Computed values

Mg$_2$HfZrN$_4$ (magnesium hafnium zirconium nitride) (P2/m) was studied in GGA-PBEsol, where its lowest zone-center optical phonon frequency (negative if imaginary) equals 110.9 cm-1.
Within GGA-PBEsol, CN (Pnnm) (-4.5% biaxial strain in the (010) plane) is found to have a lowest zone-center optical phonon frequency (negative if imaginary) of 363.5 cm-1.
rhombohedral BaTiO3 (R3m) was studied in LDA, where its lowest zone-center optical phonon frequency (negative if imaginary) equals 159.8 cm-1.
Within GGA-PBEsol, intermetallic Ti$_6$GaSn$_2$ (P$\bar{6}$2m) is found to have a lowest zone-center optical phonon frequency (negative if imaginary) of 106.0 cm-1, a basal-plane ρ$_e$-ph at 300 K of 135.7 μΩ·cm, a phonon-induced electrical resistivity in the c direction at 300 K of 26.42 μΩ·cm, a λ of 0.357 and a mean free path of electrons at 300 K of 3.764 nm.